Q: What does DD-PBE0 on HSE06 geometries give for the (Be<sub>C</sub> + Mg<sub>C</sub>) complex in diamond (carbon) (charge state +1, total spin 1/2, point group approx. Cs)?
A: The total beryllium spin population is 0.00 electrons, the total carbon spin population is 0.95 electrons and the total magnesium spin population is 0.05 electrons.